Task: estimate the r²SCAN result for TaW3B4 (space group Pmm2).
Answer: modulus of rigidity (G) 210 GPa and Young's modulus of elasticity 523 GPa

Task: estimate the r²SCAN+rVV10 result for Sr3Ge2O7 (space group I4/mmm).
Answer: modulus of rigidity (G) 98 GPa and Young's modulus of elasticity 244 GPa